DFT results

crystal & symmetry & system & theory & result \\
\hline
Ge3Si & P-4m2 & - & PET-OMat-S (machine-learned potential) & lowest zone-center optical phonon frequency (negative if imaginary) 88.47 cm^-1 \\
rhombohedral chromium(III) sulfide & R-3, rhombohedral & - & DFT (PBE) & lowest zone-center optical phonon frequency (negative if imaginary) 120.3 cm^-1 \\
Mg3BiH3 & Pm-3m & - & PET-MAD-S 1.6 (machine-learned potential) & lowest zone-center optical phonon frequency (negative if imaginary) -502.1 cm^-1 \\
ordered Cd0.5Zn0.5F2 & Cmmm, orthorhombic & uniaxially strained by -3% along [100], zero transverse strain & DFT (PBEsol) & lowest zone-center optical phonon frequency (negative if imaginary) -59.85 cm^-1; mean high-frequency relative permittivity 2.616; directionally averaged long-wavelength refractive index 1.617 \\
ordered Mg0.5Zn0.5O & Cmmm, orthorhombic & +1.6% (001) biaxial strain, out-of-plane dimension fixed & PET-OMAD-S (machine-learned potential) & lowest zone-center optical phonon frequency (negative if imaginary) 75.68 cm^-1 \\
CaPbSe2 & R-3m, rhombohedral & - & MACE-MPA-0 (machine-learned potential) & lowest zone-center optical phonon frequency (negative if imaginary) 51.16 cm^-1 \\
Al2AsSb & R3m & -2% uniaxial strain along [11-20] & PET-MAD-S 1.6 (machine-learned potential) & lowest zone-center optical phonon frequency (negative if imaginary) 61.36 cm^-1 \\
ordered Ta1.5Nb1.5C2 & P3m1, trigonal & - & MACE-MPA-0 (machine-learned potential) & lowest zone-center optical phonon frequency (negative if imaginary) 10.42 cm^-1 \\